DFT results

compound	theory	remark	result
rock salt-structured SrO(001)/V(110) interface	r2SCAN+rVV10	this method failed a lab check: a work of adhesion's change between two substrates	reversible work per unit area to separate the interface into two free surfaces 1.16 J m-2; min(W_sep, 2γ_metal) 1.16 J m-2; Young–Dupré contact angle 127 degrees
Pm-3m HfIr3(100) on Fm-3m Cu(100), fit 2	r2SCAN+rVV10	-	work per unit area to separate the interface into two free surfaces 3.92 J m-2; smallest cross-interface atomic separation 2.41 Å; work function of HfIr3 minus that of Cu 0.645 eV
CuGaSe2(101) on top of rhombohedral Al2O3(01-12)	r2SCAN+rVV10	-	work per unit area to separate the interface into two free surfaces 0.468 J m-2; smallest cross-interface atomic separation 1.99 Å; interface dipole 0.484 eV
FeRh(100) on top of TiC(100)	r2SCAN+rVV10	-	work per unit area to separate the interface into two free surfaces 4.55 J m-2; smallest cross-interface atomic separation 2.03 Å; work function of FeRh minus that of TiC -0.235 eV
Cu(110) on top of Sc2O3(110)	r2SCAN+rVV10	this method failed a lab check: work of separation	work per unit area to separate the interface into two free surfaces 1.58 J m-2
PdSe(001) on top of GaP(100)	r2SCAN+rVV10	-	work per unit area to separate the interface into two free surfaces 1.29 J m-2; smallest cross-interface atomic separation 2.29 Å; interface dipole 0.409 eV
P4/mmm K2PdCl4(001) on I-42d CuGaTe2(110), fit 2	r2SCAN+rVV10	-	work per unit area to separate the interface into two free surfaces 0.162 J m-2; smallest cross-interface atomic separation 3.26 Å; interface dipole -1.14 eV
TaO2(100) on top of Nb2O5(100)	r2SCAN+rVV10	this method failed a lab check: work of separation	work per unit area to separate the interface into two free surfaces 2.38 J m-2
Sr2B2O5(001) on top of CaF2(110)	r2SCAN+rVV10	-	work per unit area to separate the interface into two free surfaces 1.58 J m-2; smallest cross-interface atomic separation 2.25 Å; interface dipole 0.294 eV
Ge(100) on top of SrSnO3(010)	r2SCAN+rVV10	-	work per unit area to separate the interface into two free surfaces 1.54 J m-2; smallest cross-interface atomic separation 1.83 Å; interface dipole 0.436 eV
I4/mmm SrGa4(101) on P63/mmc Ta3AlC2(0001)	r2SCAN+rVV10	-	work per unit area to separate the interface into two free surfaces 3.54 J m-2; smallest cross-interface atomic separation 2.57 Å; work function of SrGa4 minus that of Ta3AlC2 -0.787 eV
Pnma ThS2(001) on P-3m1 HfS2(0001)	r2SCAN+rVV10	-	work per unit area to separate the interface into two free surfaces 0.323 J m-2; smallest cross-interface atomic separation 3.05 Å; interface dipole 0.388 eV